reaction Co(tmeda)Cl2* → Co(CH3N(CH2)CH2CH2N(CH3)CH3)Cl2* + H* on Co/Si-terminated CoSi2(110), tmeda: tetramethylethylenediamine / r2SCAN+rVV10//rev-vdW-DF2 (remark: this method puts whole depositions too far uphill) / ΔE_rxn (species adsorbed separately) -0.65 eV
aqueous Si-O bond cleavage by F⁻ in the silylated oxide or low-k film cluster model Si(CH2CH2CF3)(CH3)2-OSiH3, 3 additional explicit water molecules, 1 M etchant, associative mechanism / r2SCAN-D4/SMD//B3LYP-D4 (remark: this method missed its lab check; the change with temperature is unreliable) / log10 of the Eyring rate constant per bond (s⁻¹) at 80 °C and 1 M etchant -1.8